We ran HSE06 on the N_O–V_Mg center in magnesium oxide (charge state +1, S = 1, approximately Cs symmetry) (remark: such values missed their lab check; not corrected for spin contamination) and found that its zero-field splitting D (spin-spin part only) is 41131 MHz and its size of the zero-field splitting E (spin-spin part only) is 170 MHz.